First-principles data

When BaTb2PdO5 (space group P4/mbm, tetragonal) is calculated with B3LYP, the calculated E$_{LUMO}$ − E$_{HOMO}$ is 4.116 eV and the largest atomic spin magnetic moment is 5.869 μ_B. When neutral interstitial helium (He$_{\mathrm{i}}$) in Ni$_4$CoHf (space group F$\bar{4}$3m) (calculated in a cell of 24 atoms) is calculated with GGA-PBEsol, the density of states N(E) averaged over approximately E$_F$ ± 0.4 eV is 1.149 states/eV per atom, the spin polarization near the Fermi level is -43.34 %, the M$_{tot}$ per cell is 7.827 μ_B and the largest atomic spin magnetic moment is 1.521 μ_B. We ran r²SCAN on a neutral oxygen vacancy (VO) (site 3 of 8) in ordered Cd$_{1.5}$Zn$_{0.5}$SnO$_4$ (space group Pm) (calculated in a cell of 28 atoms) and found that its average outward relaxation of the first-neighbor shell around the defect is -0.067 angstrom and its largest displacement of a host atom is 0.129 angstrom. When the (110) AlIrSc$_2$ surface (space group P4/mmm) (4.7 Å thick film) is calculated with GGA-PBEsol, the density of states N(E) averaged over approximately E$_F$ ± 0.2 eV is 0.889 states/eV per atom. We ran vdW-DF-C09 on neutral interstitial hydrogen (H$_{\mathrm{i}}$) in BaBr$_2$ (space group P31m) (calculated in a cell of 27 atoms) and found that its M$_{tot}$ per cell is 1 μ_B and its largest atomic spin magnetic moment is 0.411 μ_B. When NiRh$_2$Ru$_7$ (space group P3m1) is calculated with PET-OMat-S (machine-learned potential), the enthalpy of formation is 0.02 eV/atom. We ran optPBE-vdW on the (100) SnTe$_5$ surface (space group P2/m) (5.5 Å thick film) and found that its IP is 5.72 eV. When the (100) TiCs$_2$ClBr$_5$ surface (space group I4mm) (7.5 Å thick film) is calculated with HSE06, the surface energy γ is 0.07 J/m^2.